Task: estimate the r2SCAN meta-GGA result for a (100)-oriented surface of Ba2CuO3 [Immm, orthorhombic] (9.4 Å thick).
Answer: average nearest-neighbor distance ⟨d_NN⟩ 2.138 Å, height difference between the highest and lowest nuclei in the film 7.466 Å and minimum distance between any two atoms 1.923 Å

Task: estimate the r2SCAN meta-GGA result for a (110)-oriented surface of Rh2ZnB [Cmcm, orthorhombic] (13.9 Å thick).
Answer: DOS near E_F (about ±0.2 eV) 0.362 states/eV per atom